compound  space group  case  functional  remark  result
double perovskite La2FeCoO6  R-3  -  DFT-HSE06  -  highest spin moment of any atom 4.131 μ_B; median of the optical transition energies 8.348 eV
MoNi3  R-3m  -  DFT-HSE06  -  ΔEf 0.17 eV/atom
orthorhombic Ag3Sn  -  +1.5% [010]/[001] shear strain  OFR2  -  average DOS within approximately ±0.2 eV of the Fermi level 0.285 states/eV per atom
AuTaBr6  R-3  at 4 gigapascals  DFT-PBEsol  doubtful  harmonic mean of the directional hole effective masses 0.440 m_0